DFT results

Within r²SCAN+rVV10 with HSE06 band edges, hexagonal GaN(0001)A deposited on hexagonal MoS2(0001) is found to have a valence band offset ΔEv (positive if lower in MoS2) of -1.88 eV and a conduction band offset ΔEc (positive if lower in MoS2) of -0.126 eV.
Within r²SCAN+rVV10 with HSE06 band edges, an Ir(100)/Ag3PO4(100) Schottky contact (remark: this method failed a lab check: a barrier's change between two metals on one substrate) is found to have a Schottky barrier to the conduction band of 0.227 eV and a Schottky barrier to the valence band of 1.54 eV.
the In0.5625Ga0.4375As/In0.75Ga0.25As interface, (001) orientation, at the in-plane lattice constant of InP was studied in HSE06+SOC, where its conduction band offset ΔEc (positive if lower in In0.5625Ga0.4375As) equals -0.0983 eV, its valence band offset ΔEv (positive if lower in In0.75Ga0.25As) equals -0.0542 eV, its theoretical energy gap of In0.5625Ga0.4375As equals 0.601 eV and its theoretical energy gap of In0.75Ga0.25As equals 0.448 eV.
a NbIr3(100)/hexagonal Si3N4(10-10) Schottky contact was studied in r²SCAN+rVV10 with HSE06 band edges (remark: this method failed a lab check: a barrier's change between two metals on one substrate), where its Schottky barrier to the conduction band equals 3.59 eV and its Schottky barrier to the valence band equals 2.20 eV.